Calculations on orthorhombic La3Si2N3O4 (Immm, orthorhombic) ((001) plane strained biaxially by +2.25%) with revTPSS yield an electron effective mass of 0.49 electron masses.

With DFT (PBE), we obtain for monoclinic AuCuSi4Sn4 (C2, monoclinic) a density of 6.570 g/cm³, a mean distance to the nearest neighbour of 2.566 Å, a lattice constant a of 6.225 Å, a lattice constant b of 11.21 Å, a lattice constant c of 6.141 Å and a β of the conventional cell of 90.13 °.

With DFT (PBE), we obtain for ScLiC2 (P4/nmm) a formation energy of -0.4 eV per atom.

With DFT (PBEsol), we obtain for ZrTa3Si4 (Pmm2) a volume of 16 Å³ per atom.

With DFT (r2SCAN), we obtain for HfTi5N6 (P-1) (-2.4% biaxial strain in the (100) plane) a volume of 10 Å³ per atom.

Calculations on trigonal ZrW2S6 (P3m1, trigonal) ((0001) plane strained biaxially by -0.5%) with GFN1-xTB (tight binding) yield a volume of 18 Å³ per atom.

Calculations on monoclinic nickel diphosphide ((100) plane strained biaxially by -0.8%) with DFT (PBEsol) yield a longest distance from P to its first shell of neighbours of 2.224 Å and a strain normal to the (100) plane of 0.827 %.

With PET-OMat-S (machine-learned potential), we obtain for trigonal GePb3C3Sn (P3m1, trigonal) (pressure: 6 GPa) a volume of 20 Å³ per atom.